{"formula": "LaY2Mg3RhIr2", "sg": "Amm2", "xc": "DFT (r2SCAN)", "electrons per atom (filled shells, Rh 4d)": 8.8, "band centre from the Fermi level (filled shells, Rh 4d) [eV]": -2.24, "electrons per atom (filled shells, Ir 5d)": 8.3, "band centre from the Fermi level (filled shells, Ir 5d) [eV]": -2.43}
{"formula": "Pt3Te2 (platinum telluride)", "sg": "C2/c", "xc": "DFT (r2SCAN)", "electrons per atom (filled shells, Pt 5d)": 9.0, "band centre from the Fermi level (filled shells, Pt 5d) [eV]": -3.42, "electrons per atom (filled shells, Te 5s)": 1.8, "band centre from the Fermi level (filled shells, Te 5s) [eV]": -12.37, "electrons per atom (filled shells, Te 5p)": 4.0, "band centre from the Fermi level (filled shells, Te 5p) [eV]": -4.74}
{"formula": "Ag6Br5Cl", "sg": "P3m1", "xc": "r2SCAN+rVV10", "electrons per atom (filled shells, Ag 4d)": 9.9, "band centre from the valence band top (filled shells, Ag 4d) [eV]": -2.50, "electrons per atom (filled shells, Br 4p)": 5.5, "band centre from the valence band top (filled shells, Br 4p) [eV]": -2.49, "electrons per atom (filled shells, Cl 3p)": 5.6, "band centre from the valence band top (filled shells, Cl 3p) [eV]": -2.97}
{"formula": "NdRuGe", "sg": "P4/nmm", "xc": "DFT (r2SCAN)", "electrons per atom (filled shells, Ge 4p)": 2.8, "band centre from the Fermi level (filled shells, Ge 4p) [eV]": -3.03}
{"formula": "intermetallic SrMg5Ga2", "sg": "Immm", "xc": "DFT (r2SCAN)", "electrons per atom (filled shells, Ga 4s)": 1.7, "band centre from the Fermi level (filled shells, Ga 4s) [eV]": -6.27, "electrons per atom (filled shells, Ga 4p)": 3.8, "band centre from the Fermi level (filled shells, Ga 4p) [eV]": -1.96}
{"formula": "CsRbReS4", "sg": "P21/m", "xc": "r2SCAN+rVV10", "electrons per atom (filled shells, S 3p)": 4.6, "band centre from the Fermi level (filled shells, S 3p) [eV]": -3.52}
{"formula": "Sc5Te6 (scandium telluride)", "sg": "C2/m", "xc": "r2SCAN+rVV10", "electrons per atom (filled shells, Sc 3d)": 1.9, "band centre from the Fermi level (filled shells, Sc 3d) [eV]": -3.00, "electrons per atom (filled shells, Te 5s)": 1.7, "band centre from the Fermi level (filled shells, Te 5s) [eV]": -12.37, "electrons per atom (filled shells, Te 5p)": 4.7, "band centre from the Fermi level (filled shells, Te 5p) [eV]": -4.01}
{"formula": "intermetallic NiRuRhIr", "sg": "R3m", "xc": "DFT (r2SCAN)", "electrons per atom (filled shells, Ir 5d)": 7.8, "band centre from the Fermi level (filled shells, Ir 5d) [eV]": -4.09}
{"formula": "Mg5HfIn6", "sg": "Immm", "xc": "DFT (r2SCAN)", "electrons per atom (filled shells, Hf 5d)": 3.4, "band centre from the Fermi level (filled shells, Hf 5d) [eV]": -1.87, "electrons per atom (filled shells, In 5s)": 1.3, "band centre from the Fermi level (filled shells, In 5s) [eV]": -5.70, "electrons per atom (filled shells, In 5p)": 2.7, "band centre from the Fermi level (filled shells, In 5p) [eV]": -3.07}
{"formula": "TiNb2Rh", "sg": "P4mm", "xc": "DFT (r2SCAN)", "electrons per atom (filled shells, Ti 3d)": 2.8, "band centre from the Fermi level (filled shells, Ti 3d) [eV]": -1.66, "electrons per atom (filled shells, Nb 4d)": 4.2, "band centre from the Fermi level (filled shells, Nb 4d) [eV]": -2.08, "electrons per atom (filled shells, Rh 4d)": 8.3, "band centre from the Fermi level (filled shells, Rh 4d) [eV]": -3.24}
{"formula": "TlPuO", "sg": "P4/nmm", "xc": "DFT (r2SCAN)", "electrons per atom (filled shells, Pu 5f)": 5.3, "band centre from the Fermi level (filled shells, Pu 5f) [eV]": -1.06, "electrons per atom (filled shells, O 2p)": 4.6, "band centre from the Fermi level (filled shells, O 2p) [eV]": -5.30}
{"formula": "intermetallic CaLaSn2", "sg": "Amm2", "xc": "DFT (r2SCAN)", "electrons per atom (filled shells, Sn 5p)": 3.1, "band centre from the Fermi level (filled shells, Sn 5p) [eV]": -2.20}
{"formula": "La3Si4 (lanthanum silicide)", "sg": "Cmcm", "xc": "DFT (r2SCAN)", "electrons per atom (filled shells, La 5d)": 2.2, "band centre from the Fermi level (filled shells, La 5d) [eV]": -2.13, "electrons per atom (filled shells, La 4f)": 0.2, "band centre from the Fermi level (filled shells, La 4f) [eV]": -1.58, "electrons per atom (filled shells, Si 3p)": 2.8, "band centre from the Fermi level (filled shells, Si 3p) [eV]": -2.50}
{"formula": "intermetallic TaVMn4", "sg": "F-43m", "xc": "DFT (r2SCAN)", "electrons per atom (filled shells, Ta 5d)": 4.2, "band centre from the Fermi level (filled shells, Ta 5d) [eV]": -2.31, "electrons per atom (filled shells, V 3d)": 3.8, "band centre from the Fermi level (filled shells, V 3d) [eV]": -1.73, "electrons per atom (filled shells, Mn 3d)": 5.8, "band centre from the Fermi level (filled shells, Mn 3d) [eV]": -2.46}
{"formula": "HfMnAs (hafnium manganese arsenide)", "sg": "P21/m", "xc": "DFT (r2SCAN)", "electrons per atom (filled shells, As 4p)": 3.8, "band centre from the Fermi level (filled shells, As 4p) [eV]": -4.99}
{"formula": "Sr4Al3Si (strontium aluminum silicide)", "sg": "Pmm2", "xc": "DFT (r2SCAN)", "electrons per atom (filled shells, Al 3p)": 2.9, "band centre from the Fermi level (filled shells, Al 3p) [eV]": -1.43, "electrons per atom (filled shells, Si 3p)": 3.7, "band centre from the Fermi level (filled shells, Si 3p) [eV]": -1.82}
{"formula": "NiCuZnGa", "sg": "P4mm", "xc": "DFT (r2SCAN)", "electrons per atom (filled shells, Ni 3d)": 9.0, "band centre from the Fermi level (filled shells, Ni 3d) [eV]": -1.98, "electrons per atom (filled shells, Cu 3d)": 9.8, "band centre from the Fermi level (filled shells, Cu 3d) [eV]": -3.69, "electrons per atom (filled shells, Zn 3d)": 10, "band centre from the Fermi level (filled shells, Zn 3d) [eV]": -7.68}
{"formula": "VWAs4 (vanadium tungsten arsenide)", "sg": "Cm", "xc": "DFT (r2SCAN)", "electrons per atom (filled shells, As 4p)": 3.4, "band centre from the Fermi level (filled shells, As 4p) [eV]": -4.22}
{"formula": "La2Ta2O7F2", "sg": "C2/m", "xc": "DFT (r2SCAN)", "electrons per atom (filled shells, O 2p)": 4.9, "band centre from the valence band top (filled shells, O 2p) [eV]": -2.14, "electrons per atom (filled shells, F 2p)": 5.5, "band centre from the valence band top (filled shells, F 2p) [eV]": -3.25}
{"formula": "Cs3TlIn2I6 (cesium thallium indium iodide)", "sg": "C2/m", "xc": "r2SCAN+rVV10", "electrons per atom (filled shells, Cs 5p)": 6.0, "band centre from the valence band top (filled shells, Cs 5p) [eV]": -7.99, "electrons per atom (filled shells, Tl 6s)": 2.0, "band centre from the valence band top (filled shells, Tl 6s) [eV]": -4.19, "electrons per atom (filled shells, Tl 6p)": 0.9, "electrons per atom (filled shells, In 5s)": 2.0}
{"formula": "In3Se (indium selenide)", "sg": "R-3m", "xc": "r2SCAN+rVV10", "electrons per atom (filled shells, In 5s)": 1.3, "band centre from the Fermi level (filled shells, In 5s) [eV]": -5.03, "electrons per atom (filled shells, In 5p)": 1.6, "electrons per atom (filled shells, Se 4p)": 4.4, "band centre from the Fermi level (filled shells, Se 4p) [eV]": -3.84}
{"formula": "ThFe2Si2 (thorium iron silicide)", "sg": "I4/mmm", "xc": "DFT (r2SCAN)", "electrons per atom (filled shells, Th 6d)": 3.0, "band centre from the Fermi level (filled shells, Th 6d) [eV]": -3.02, "electrons per atom (filled shells, Th 5f)": 0.5, "band centre from the Fermi level (filled shells, Th 5f) [eV]": -2.03, "electrons per atom (filled shells, Fe 3d)": 6.8, "band centre from the Fermi level (filled shells, Fe 3d) [eV]": -2.52}
{"formula": "intermetallic Mg6Pt5Ag", "sg": "P2/m", "xc": "DFT (r2SCAN)", "electrons per atom (filled shells, Pt 5d)": 9.4, "band centre from the Fermi level (filled shells, Pt 5d) [eV]": -3.38, "electrons per atom (filled shells, Ag 4d)": 9.9, "band centre from the Fermi level (filled shells, Ag 4d) [eV]": -5.64}
{"formula": "Rb2InP2S7", "sg": "C2/m", "xc": "r2SCAN+rVV10", "electrons per atom (filled shells, Rb 4p)": 6.0, "band centre from the valence band top (filled shells, Rb 4p) [eV]": -9.99, "electrons per atom (filled shells, In 5s)": 0.9, "band centre from the valence band top (filled shells, In 5s) [eV]": -6.12, "electrons per atom (filled shells, In 5p)": 1.6, "electrons per atom (filled shells, P 3p)": 2.9}
{"formula": "marcasite-type OsP2", "xc": "DFT (r2SCAN)", "electrons per atom (filled shells, Os 5d)": 7.1, "band centre from the valence band top (filled shells, Os 5d) [eV]": -2.81, "electrons per atom (filled shells, P 3p)": 3.4, "band centre from the valence band top (filled shells, P 3p) [eV]": -3.97}
{"formula": "intermetallic La12AgAl3", "sg": "P4/mmm", "xc": "DFT (r2SCAN)", "electrons per atom (filled shells, Al 3p)": 2.1, "band centre from the Fermi level (filled shells, Al 3p) [eV]": -1.19}
{"formula": "epsilon-Fe3Ge", "xc": "DFT (r2SCAN)", "electrons per atom (filled shells, Fe 3d)": 6.8, "band centre from the Fermi level (filled shells, Fe 3d) [eV]": -2.72, "electrons per atom (filled shells, Ge 4s)": 1.5, "band centre from the Fermi level (filled shells, Ge 4s) [eV]": -9.85, "electrons per atom (filled shells, Ge 4p)": 3.4, "band centre from the Fermi level (filled shells, Ge 4p) [eV]": -4.45}
{"formula": "Sc5Ga2Sn2", "sg": "Cmce", "xc": "DFT (r2SCAN)", "electrons per atom (filled shells, Sn 5s)": 1.5, "band centre from the Fermi level (filled shells, Sn 5s) [eV]": -7.35, "electrons per atom (filled shells, Sn 5p)": 3.2, "band centre from the Fermi level (filled shells, Sn 5p) [eV]": -2.01}
{"formula": "intermetallic Y3Co2Ga3", "sg": "Cmcm", "xc": "DFT (r2SCAN)", "electrons per atom (filled shells, Y 4d)": 2.1, "band centre from the Fermi level (filled shells, Y 4d) [eV]": -2.01, "electrons per atom (filled shells, Co 3d)": 7.8, "band centre from the Fermi level (filled shells, Co 3d) [eV]": -2.02, "electrons per atom (filled shells, Ga 4s)": 1.2, "band centre from the Fermi level (filled shells, Ga 4s) [eV]": -6.58}
{"formula": "C6H7Br2N", "sg": "P21/c", "xc": "r2SCAN+rVV10", "electrons per atom (filled shells, Br 4p)": 5.4, "band centre from the valence band top (filled shells, Br 4p) [eV]": -0.89}
{"formula": "intermetallic La4Pd2Au5", "sg": "P2/m", "xc": "DFT (r2SCAN)", "electrons per atom (filled shells, La 5d)": 2.1, "band centre from the Fermi level (filled shells, La 5d) [eV]": -2.79, "electrons per atom (filled shells, La 4f)": 0.2, "band centre from the Fermi level (filled shells, La 4f) [eV]": -2.64, "electrons per atom (filled shells, Pd 4d)": 9.3, "band centre from the Fermi level (filled shells, Pd 4d) [eV]": -3.24}
{"formula": "CuCr2O7·2H2O", "sg": "P21/c", "xc": "r2SCAN+U+rVV10", "electrons per atom (filled shells, H 1s)": 0.3, "band centre from the valence band top (filled shells, H 1s) [eV]": -6.95}